Computed values

CoZn3 (space group P42/mnm) by SevenNet-l3i5 (machine-learned potential) => volume per atom 15.5 Å3/atom
Ti2N2O (space group Cmc21) by PBE => computed band-gap energy 2.06 eV
AlGaP2 (space group P-4m2, tetragonal), on the lattice of GaAlAs2 by MACE-MPA-0 (machine-learned potential) => single-crystal elastic constant C44 45.91 GPa
NbVN2 (space group Pmm2) by PBE => computed band-gap energy 0.00 eV
ferroelectric lithium metatantalate (space group R3c, rhombohedral), +0.8% uniaxial strain along [0001] by r2SCAN+SOC => E_strained − E_unstrained 0.499 meV atom⁻¹, σ_uniaxial (tensile > 0) 1.894 GPa
InN3Sc2 (space group I4/mmm, tetragonal) by WC => computed minimum direct band gap 0.531 eV
Hf2KLaO6 (space group P4/mmm, tetragonal) by MACE-MPA-0 (machine-learned potential) (remark: without LO-TO splitting) => maximum zone-center phonon frequency (no LO-TO splitting) 769 cm⁻¹
Cr5N6Ta (space group Cm, monoclinic) by PBE => net magnetization 0.12 μB per atom
GeSi9 (space group R3m), -2.25% biaxial strain in the (0001) plane by Tersoff (force field) => volume per atom 19.6 Å3/atom
AlHf2Zr (space group Pmm2, orthorhombic), +1.6% biaxial strain in the (010) plane, other dimensions held by PBE => average DOS within approximately ±0.2 eV of the Fermi level 0.889 states/eV per atom, average Fermi velocity 2.649 10⁵ m/s, E_strained − E_unstrained 7.535 meV atom⁻¹, mean in-plane normal stress in the tension-positive convention 3.435 GPa
sodium metagermanate (space group Cmc2_1, orthorhombic), +3% biaxial strain in the (001) plane, other dimensions held by r²SCAN (remark: doubtful) => hole effective mass mh* harmonically averaged over directions 3.483 m₀
W2SSe3 (space group P3m1) by LDA (remark: doubtful: it includes the strain energy of another functional's geometry) => E_f -0.71 eV/atom
AsNiO4Rb (space group R-3, rhombohedral) by PBE+U => largest single-site spin moment (m_max) 1.800 μ_B
3R-tungsten(IV) sulfide (space group R3m, rhombohedral), -1% biaxial strain in the (10-10) plane by optB88-vdW => E_strained − E_unstrained 1.789 meV atom⁻¹, mean in-plane normal stress in the tension-positive convention -1.609 GPa
MoO10V2W (space group P-4, tetragonal), +2% uniaxial strain along [100], other dimensions held by PET-OMat-S+D3(BJ) (machine-learned potential) => E_strained − E_unstrained 2.052 meV atom⁻¹, σ_uniaxial (tensile > 0) 2.520 GPa
LaGa6 (space group Pm-3m) by PBEsol (remark: doubtful: the average over energy may be far from the value at the Fermi level itself, and can even change the other way) => average DOS within approximately ±0.2 eV of the Fermi level 2.108 states/eV per atom